According to DFT-PBEsol, the (100) surface plane of Ga$_{3}$Co$_{4}$Ta (space group I4/mmm) (4.1 Å thick film) has a net magnetic moment μ of 0.00 Bohr magnetons per atom.